First-principles data

Within HSE06 on r²SCAN geometries, the metal atom (of those within 4 Å) whose 1s level changes most at an O vacancy (charge +2) in non-crystalline InGaZnO4 (remark: such values missed their lab check; a learned potential made the glass; some sites include a lasting rearrangement of the glass) is found to have an arithmetic mean of the unsigned ⁶⁷Zn quadrupole couplings C_Q (eQV_zz/h) at 32 such zinc sites of 36.4 MHz, a 32-site minimum of the magnitude of C_Q = eQV_zz/h for Zn-67 where the atom in question is Zn of 11.6 MHz, a greatest magnitude of C_Q = e²qQ/h for ⁶⁷Zn among 32 sites where the species is Zn of 59.0 MHz, a standard deviation (1σ) of the magnitude of the ⁶⁷Zn quadrupolar coupling constant C_Q over 32 Zn sites of 14.4 MHz, a size of the quadrupole coupling C_Q of ⁶⁷Zn (mean over the 12 sites where it's bonded to 3 O) of 50.7 MHz and a size of the quadrupole coupling C_Q of ⁶⁷Zn (mean over the 20 sites where it's bonded to 4 O) of 27.8 MHz.
Within HSE06 hybrid DFT, O vacancy near the amorphous Al2O3/amorphous SiO2 interface (3.0 Å into the amorphous SiO2 from interface 2, at a site bonded to 2 Si, Fermi level at the VBM of amorphous Al2O3, against O2 molecules) (remark: one site in one model; not converged with the cell's size; not checked against measurements) is found to have an E^f (q = +2) of 0.91 eV.